Computed values

According to vdW-DF-C09, a sheet of CaOCl [C2/m] (1 layer) has a calculated direct band gap of 2.933 eV.
At the LDA+SOC level, monoclinic PtPdSe₄ [P2₁/c] (remark: doubtful: it includes the strain energy of another functional's geometry) shows a mixing energy relative to PdSe₂ and PtSe₂ in the Pbca structure of -2.360 meV atom⁻¹.
At the GGA-PBEsol level, Sr2Ca2Si3GeN4 [Pm] (remark: doubtful: the cell and its end members may not have kept one structure) shows a mixing energy relative to SrCaGe₂N₂ and SrCaSi₂N₂ in the P21/m structure of 10.63 meV atom⁻¹.
At the vdW-DF-C09 level, orthorhombic PtIr₅Hf₂ [Pbam] shows a D(E) averaged from about 0.4 eV below to about 0.4 eV above EF of 0.603 states/eV per atom.
According to LDA, a sheet of Tl2O [R-3m] (2 layers) has an electron effective mass m* of 0.10 m_0.
At the r²SCAN level, a neutral Si-on-Ge antisite defect in orthorhombic GeSi₃ [Pmmn] (simulation box of 32 atoms) shows an average outward displacement of the defect's nearest neighbors of -0.034 Å and a greatest distance moved by any host atom of 0.034 Å.
At the r²SCAN+D3(BJ) level, a neutral Zr vacancy (next to 3 Se and 3 Te) in HfZr2Se3Te3 [P3m1] (36-atom cell) shows a D(E) averaged from about 0.4 eV below to about 0.4 eV above EF of 0.215 states/eV per atom.
According to r²SCAN, monoclinic Cu₄Ag₂Ni [Cm] has an average distance from Cu to its 12 nearest neighbors of 2.638 Å.
At the r²SCAN level, a neutral Ge-on-Ca antisite in BaCaGeS4 [P21/m] (56-atom cell) shows an average outward displacement of the defect's nearest neighbors of 0.031 Å and a greatest distance moved by any host atom of 0.397 Å.
At the r²SCAN level, Ag substituting for In in Zr2InC [R-3m] (1 in 7) shows a D(E) averaged from about 0.4 eV below to about 0.4 eV above EF of 0.378 states/eV per atom.
According to HISS, monoclinic cobalt phosphosulfide (010) [P2₁/c] (13.4 Å slab) (remark: doubtful: it includes the strain energy of another functional's geometry) has a surface energy σ of 1.61 J m⁻².
According to r²SCAN, a neutral Ga-on-Ag antisite defect in rhombohedral Ga₂AgAu₄La [R3̄m] (simulation box of 32 atoms) has a D(E) averaged from about 0.4 eV below to about 0.4 eV above EF of 0.349 states/eV per atom.